{"formula": "PtNi3", "sg": "No. 65", "xc": "DFT (LDA)", "remark": "doubtful", "net magnetization [Bohr magnetons per atom]": 0.56, "measured": "Ni0.75Pt0.25 (alloy): saturation moment per atom = 0.44 μB"}